Simulation summary

Within r²SCAN, an O atom (bonded to 2 Ga and 1 Zn; 2.93 Å from the defect) at an O vacancy holding one H (charge +1; as H on metal; the missing O was bonded to 2 Ga and 1 Zn; nearest metals Ga at 1.8 Å, Ga at 1.9 Å, Zn at 2.6 Å, Zn at 3.0 Å and Zn at 3.2 Å) in a-InGaZnO4 at a low density of 5.24 g/cm³ (remark: not checked against measurements; a learned potential made the glass; without the cell's charged background, about 0.2 eV higher per unit of positive charge; with the core hole its sign may differ) is found to have an initial-state O 1s binding-energy shift (relative to its element's mean in the defect-free film) of 0.06 eV and an initial-state O 1s binding-energy shift (relative to the same atom without the defect) of 0.20 eV.